DFT results

Formula, Symmetry, System, Method, Remark, Result
karrooite (MgTi2O5), "Cmcm, no. 63", Mn substitutional on Mg, the study of a defect in HSE06 (in r²SCAN's lattice), -, "depth of the defect donor level from the conduction band edge (HSE06 hybrid functional) 1.89 eV; distance of the deepest charge transition level from the closer band edge, calculated with HSE06 1.89 eV"
InS, Pnnm, (110) surface, r²SCAN, perhaps lowered by a distortion, surface formation energy 0.5 J m-2
IrSbS, "Pca21, no. 29", -, HSE06, -, computed VBM–CBM gap 1.8 eV
Cu2ZrSn intermetallic, "P63/mmc, no. 194", (21-30) face, PBEsol, -, surface formation energy 1.6 J m-2
malayaite (CaSnSiO5), -, -, HSE06, -, computed VBM–CBM gap 5.3 eV
Pd5Zn2As, Pbam, -, r²SCAN, -, bulk modulus 153 GPa
Bi4As2S3(0001) surface, "P-3m1, no. 164", -, band alignment in G0W0 (on r²SCAN's bands), -, "G0W0 ionization potential 6.49 eV; depth of the G0W0 quasiparticle conduction band edge below the vacuum level 5.61 eV; VBO for holes coming from CdTe (G₀W₀, most stable face) 0.20 eV; lower of the electron and hole barriers from CdTe (G0W0) -1.12 eV; electron injection barrier from CdTe at the most stable face (G0W0) -1.12 eV"
ZnGa2Ge3Te2, "C2, no. 5", neutral vacant Te site, r²SCAN, -, change in net spin moment caused by a single vacancy 0.00 μ_B
AuCu3-type ScIn3, -, -, "r²SCAN, harmonic", -, "min. optical phonon freq. at Γ (DFT-r2SCAN, neg. if imag.) 89 1/cm; maximum Γ-point phonon frequency ω_max (r²SCAN, no non-analytic term correction) 191 1/cm; ω_min at cell-doubling q-points (r2SCAN, negative if imaginary) 55 1/cm; max. imag. phonon freq. (r2SCAN, listed as negative, 0 if none) 0 1/cm; r²SCAN maximum phonon frequency ω_max 197 1/cm; first moment of the normalized r2SCAN phonon density of states 112 1/cm"
antifluorite Na2S, Fm-3m, interstitial H, the study of a defect in DD-RSH-CAM (with r²SCAN+rVV10's lattice and size correction), -, defect acceptor level above the VBM (DD-RSH-CAM) 3.42 eV; deepest defect level from the nearest band edge (DD-RSH-CAM) 1.57 eV; interstitial H donor level below the CBM (DD-RSH-CAM) 1.57 eV; DD-RSH-CAM formation energy of H_i⁺ at the VBM referenced to H2 gas -1.33 eV
Al2SeO6, "Pnnm, no. 58", -, r²SCAN, -, ρ 4.50 g/cm^3; E_compound − E_competing phases 30 meV/atom; cohesive energy Ec 5.05 eV per atom
Hf3Sn2, P4/mbm, -, r²SCAN, -, net magnetization 0.0 μB/atom